DFT results

Crystal & Symmetry & System & Method & Remark & Result \\
\hline
FeNi2 & I4/mmm & (110) surface, 8.7 Å film & PBEsol & - & ⟨d$_{NN}$⟩ 2.430 Å; z$_{max}$ − z$_{min}$ of the slab's atomic positions 7.032 Å; minimum atomic pair distance r$_{min}$ 2.415 Å \\
ScRhAs & Pnma & (001) surface, 7.5 Å film & r²SCAN & - & ⟨d$_{NN}$⟩ 2.553 Å; z$_{max}$ − z$_{min}$ of the slab's atomic positions 6.197 Å; minimum atomic pair distance r$_{min}$ 2.403 Å \\
HgTlCl & - & (100) film, about 9 Å thick (on the ordered crystal's own axes), with F for the outermost Cl & PBEsol & - & ⟨d$_{NN}$⟩ 2.743 Å; thickness between the outermost atoms 6.740 Å; nearest-neighbour distance from a substitution site to the rest of the slab 2.342 Å \\
Cs4RuO4 & I4/m & (100) surface, 17.0 Å film & HSE06 & not the ground state & ⟨d$_{NN}$⟩ 2.288 Å; z$_{max}$ − z$_{min}$ of the slab's atomic positions 16.70 Å; minimum atomic pair distance r$_{min}$ 1.851 Å \\
Hf$_{2}$Co$_{6}$B & - & (111) film, about 9 Å thick (on the ordered crystal's own axes), with Ir for the outermost Co & PBEsol & - & ⟨d$_{NN}$⟩ 2.125 Å; thickness between the outermost atoms 6.800 Å; nearest-neighbour distance from a substitution site to the rest of the slab 2.055 Å \\
MoRuGe & - & (11-20) film, about 8 Å thick (on the ordered crystal's own axes), with Pd for the outermost Ru & PBEsol & - & ⟨d$_{NN}$⟩ 2.523 Å; thickness between the outermost atoms 6.588 Å; nearest-neighbour distance from a substitution site to the rest of the slab 2.454 Å \\
rubidium triiodide & Pnma & (001) slab, 14.7 Å film & HSE06 & - & ⟨d$_{NN}$⟩ 3.106 Å; z$_{max}$ − z$_{min}$ of the slab's atomic positions 14.92 Å; minimum atomic pair distance r$_{min}$ 2.784 Å \\
Mg$_{6}$La$_{2}$Ge$_{3}$ & - & (10-10) film, about 7 Å thick (on the ordered crystal's own axes), with Si for the outermost Ge & PBEsol & - & ⟨d$_{NN}$⟩ 2.762 Å; thickness between the outermost atoms 5.288 Å; nearest-neighbour distance from a substitution site to the rest of the slab 2.579 Å \\
PdNiSn & P2$_{1}$/m & (100) slab, 7.7 Å film & r²SCAN & - & ⟨d$_{NN}$⟩ 2.582 Å; z$_{max}$ − z$_{min}$ of the slab's atomic positions 6.396 Å; minimum atomic pair distance r$_{min}$ 2.509 Å \\
Ca$_{3}$Pd$_{2}$Ag & P4/mmm & (110) slab, 5.0 Å film & r²SCAN & - & ⟨d$_{NN}$⟩ 2.830 Å; z$_{max}$ − z$_{min}$ of the slab's atomic positions 2.872 Å; minimum atomic pair distance r$_{min}$ 2.789 Å \\
Sr2HgAsSb & Cmc21 & (110) surface, 8.8 Å film & HSE06 & - & ⟨d$_{NN}$⟩ 2.818 Å; z$_{max}$ − z$_{min}$ of the slab's atomic positions 8.448 Å; minimum atomic pair distance r$_{min}$ 2.611 Å \\
Y$_{2}$ZnIn & - & (110) film, about 10 Å thick, with Pb for the outermost In & PBEsol & - & ⟨d$_{NN}$⟩ 3.064 Å; thickness between the outermost atoms 7.827 Å; nearest-neighbour distance from a substitution site to the rest of the slab 3.185 Å \\